First-principles data

- YBi$_{3}$O$_{6}$ [R$\bar{3}$]: DFT (r2SCAN) distance to the next valence band 0.00 eV
- Sr2Sc2O5 [P4/mmm]: DFT (r2SCAN) electron mass (in the ab plane) 0.89 m_e, electron mass (along c) 0.65 m_e
- Tl3Sc2VS6 [C2/m]: DFT (r2SCAN) net moment 0.17 μB/atom
- Cs$_{2}$CdBr$_{2}$F$_{2}$ [I4/mmm]: r²SCAN+rVV10 shifted to the HSE06 gap onset of direct absorption at 1 per μm 4.75 eV, theoretical onset above band gap 0.19 eV, onset of direct absorption at 10 per μm 5.75 eV, direct absorption at 589 nm 0.00 per μm, efficiency of an ideal solar cell 0.5 μm thick by direct absorption 0.0 %